[r²SCAN] InN (P63mc) with Te on 1.39% of the N sites (4.5×10²⁰ cm⁻³), periodic array of neutral dopants, at the undoped r2SCAN lattice, no spin-orbit coupling (remark: not checked against measurements): ΔE_VBM (doped minus undoped, host cores aligned) = -0.004 eV, valence-band-edge spectral weight after doping = 97 %, percentage contribution of tellurium to the valence band maximum (VBM) = 1.4 %
[TASK on r2SCAN geometries] GaP:Sn (F-43m, N_Sn = 7.7×10²⁰ cm⁻³, 3.12% of Ga sites), periodic dopants in the neutral charge state, lattice vectors of the r2SCAN-relaxed undoped host, spin-orbit effects omitted (remark: not checked against measurements): ΔE_VBM (doped minus undoped, host cores aligned) = -0.028 eV, valence-band-edge spectral weight after doping = 100 %, percentage contribution of tin to the valence band maximum (VBM) = 0.7 %, CBM shift upon doping, with host-core alignment = -0.109 eV, Bloch character retained by the conduction band edge = 84 %, Sn share of the CB edge = 10 %